First-principles data

Ag3SiTe4 (No. 121) by r2SCAN+rVV10 → elongation of the Wulff shape 1, degree of flatness of the equilibrium particle shape 1.02, percentage of total facet area from the dominant form in the equilibrium morphology 32 %, weighted surface energy of the Wulff shape 0.383 J/m², energy of formation for a particle 5 nanometres in size 0.040 eV per atom, particle sphericity from the Wulff construction 0.97
CFe2SiU(112) surface (No. 63) by DFT-r2SCAN → H adsorption energy (r2SCAN) -0.90 eV, CO adsorption energy (r2SCAN) -2.42 eV, E_ads(H) − E_ads(CO) (r²SCAN) 1.52 eV
PtAg2 (P-3m1), (01-11) surface by DFT-r2SCAN → work function 4.74 eV
CuSn3Zr5 (No. 193) by DFT-r2SCAN → density 7.65 g/cm^3, energy above the convex hull of competing phases -16 meV/atom, cohesive energy 5.28 eV per atom, total DOS at the Fermi energy 0.75 per eV per atom
In2S2Te (No. 36) by r2SCAN+rVV10, without spin-orbit coupling, averaged at 300 K, over all directions → ⟨mh*⟩ 2.94 m₀
Al2SSe2 (No. 9) by DFT-r2SCAN → modulus of rigidity 24 GPa, Young's modulus 57 GPa
La5PdSe4 (No. 87) by DFT-r2SCAN → formation energy -1.95 eV per atom
Ba7MoNb4O20(01-11) surface (No. 156) by the study of adsorption in HSE06 (starting from r2SCAN's structures) → E_ads of CO (HSE06) -0.51 eV
Cu2CdSnSeS3 (Cm), interstitial H by r2SCAN, against HSE06's band edges → E_f(H_i⁺, EF = E_VBM) 0.86 eV
F56I7TaXe8(103) surface (No. 79) by r2SCAN+rVV10 (remark: perhaps lowered by a distortion) → specific surface energy 0.14 J/m²
GeLiSbSe3(11-20) surface (No. 156) by r2SCAN+rVV10 → depth of the conduction band minimum below the vacuum level in semilocal DFT 4.02 eV, ionization potential (semilocal DFT) 4.80 eV
AsPtSm (No. 194) by DFT-r2SCAN → V/N 21.0 Å3/atom